[DFT-r2SCAN] TiTa2Si6 (space group C222): single-crystal elastic constant C11 = 387 GPa, single-crystal elastic constant C12 = 56.8 GPa, single-crystal elastic constant C13 = 67.9 GPa, single-crystal elastic constant C22 = 373 GPa, single-crystal elastic constant C23 = 84.9 GPa, single-crystal elastic constant C33 = 465 GPa
[DFT-r2SCAN] orthorhombic SrCoSn2 (space group Cmcm): single-crystal elastic constant C44 = 29.2 GPa, single-crystal elastic constant C55 = 58.2 GPa, single-crystal elastic constant C66 = 27.7 GPa
[r²SCAN+rVV10] orthorhombic LiYPaSe4 (space group Imma): volume = 28.5 Å³/atom
[DFT-r2SCAN] tetragonal Ti2IrPd2PtAl2 (space group P-4m2): ΔE_f = -0.92 eV atom⁻¹